Calculated properties

- hexagonal WC (P-6m2): PBEsol formation energy -0.24 eV per atom; vs experiment: formation enthalpy -9.1 kcal/mol (hexagonal)
- BaLa2In2S7 (Pbam), geometry: r2SCAN: LAK calculated band gap 2.11 eV
- USi2 (I41/amd): AM05 formation energy -0.35 eV per atom; vs experiment: formation enthalpy -129.7 kJ/mol (tetragonal, 298 K)
- hcp chromium monohydride: r²SCAN+rVV10 cohesive energy 3.01 eV per atom